Calculated properties

compound, symmetry, case, method, remark, work function [eV]
HfAu5, C2/m, "(110) surface plane, 14.4-Å-thick slab", r2SCAN meta-GGA, -, 5.0
TaIr3, R-3m, "(0001) surface plane, 17.8-Å-thick slab", rev-vdW-DF2, -, 5.6
Ti3Au4Al, I4/mmm, "(100) surface plane, 11.0-Å-thick slab", GGA-PBEsol, -, 4.2
Fe2Co4CGe2, I4/mmm, "(101) surface, 8.3 Å film", GGA-PBEsol, -, 4.9
Pd8SbTe2, -, "(100) film, about 7 Å thick (on the ordered crystal's own axes), with Se for the outermost Te", r2SCAN meta-GGA, -, 4.7
MgTi2Ga2, P4/mbm, "(100) surface plane, 10.4-Å-thick slab", r2SCAN+rVV10, -, 3.8
Y4PdCu2Zn, R-3m, "(11-20) surface plane, 12.2-Å-thick slab", SOGGA, -, 3.3
RuRhPtAl3, Amm2, "(010) surface, 4.2 Å film", HSEsol, -, 4.9
Sc3Cu, Immm, "(010) surface plane, 9.5-Å-thick slab", DFT-LDA, -, 3.4
PdAu2Zn2, R-3m, "(0001) surface, 9.5 Å film", HISS, doubtful, 4.5
Mg3Y2Cu, P63/mmc, "(10-10) surface plane, 5.1-Å-thick slab", GGA-PBEsol, -, 3.3
WTiSi2, Pmn21, "(100) surface plane, 7.9-Å-thick slab", DFT-LDA, -, 4.4
ZrRh5Al4, -, "(101) film, about 9 Å thick (on the ordered crystal's own axes), with Ga for the outermost Al", HSE06 hybrid DFT, -, 3.7
Mg2RhAl3, P63/mmc, "(10-10) surface plane, 13.6-Å-thick slab", vdW-DF-cx, -, 3.9
LaIrZn, -, "(11-20) film, about 11 Å thick, with Pt for the outermost Ir", HSE06 hybrid DFT, doubtful: this k-mesh is coarse for a metal, 3.3
Sc2Zr3C4, C2/m, "(001) surface plane, 14.1-Å-thick slab", vdW-DF3-opt2, -, 2.8